Calculated properties

In2Li2RbCs3Br12 [R3m] by PBEsol -> harmonic mean of the directional hole effective masses 1.150 m0
GeSi2 [Imm2] by PET-MAD-S 1.6 (machine-learned potential) -> minimum optical phonon frequency ω_min at the Γ point (imaginary modes negative) 109.2 1/cm